DFT results

MnW5 in Cmmm (moments aligned ferromagnetically) was studied in TM (remark: doubtful: it includes the strain energy of another functional's geometry), where its ΔHf equals 0.1 eV per atom.